DFT results

* freestanding (101)-oriented tetragonal Hf0.5Zr0.5O2 (P42/nmc) thin film with a thickness of 5 cation layers, indexed with a = 3.6 Å, b = 3.6 Å, c = 5.2 Å, alternating Hf/Zr layers, coverage of 3 NH3 per 45 Å² surface cell on each side: r2SCAN+rVV10 (remark: not checked against measurements; it may have no barrier to the lower form; only metastable) longitudinal surface stress along the 7.16 Å edge of the surface cell (negative if compressive) 0.04 N/m, in-plane surface stress normal to the 7.16 Å lattice vector (positive = tensile) -1.58 N/m